DFT results

antipolar o-Hf0.5Zr0.5O2 (Pbca) with 6.25% Zn cation substitution compensated by 3.12% vacancies on the O sublattice, σ = 0, single SQS configuration, Hf15Zr15Zn2O62 | DFT (r2SCAN) (remark: not checked against measurements) | shortest pseudocubic lattice parameter: 5.019 angstrom | length of the middle pseudocubic axis: 5.098 angstrom | longest pseudocubic lattice parameter: 5.234 angstrom
clean TiN(100), reaction [C2H6N]* + RuCp2 → C5H5* + [C2H6N]Ru(C5H5) (RuCp2 = bis(cyclopentadienyl)ruthenium) at a full inhibitor layer of bis(dimethylamino)dimethylsilane (bound by SiMe2(NMe2)2 → SiC4H12N* + C2H6N*; 1.1 per nm²), less one molecule per cell,, 1.78 nm² supercell, gas pressure 10 Pa | transition-state theory on rev-vdW-DF2//r2SCAN+rVV10 (remark: not checked against measurements; from a constrained structure, not a true saddle; the final products' energy is unknown; with estimated vibrations) | log10 of the net turnover frequency in s⁻¹ at 150 °C, neglecting competing reactions: -41.5 | log10 of the net turnover frequency in s⁻¹ at 250 °C, neglecting competing reactions: -33.5 | log10 of the net turnover frequency in s⁻¹ at 350 °C, neglecting competing reactions: -28.1